[hybrid DFT (HSE06)] LaPO4 [I41/a]: calculated E_g = 6.92 eV [experiment: LaPO4 (P21/c): band gap 8.7 eV]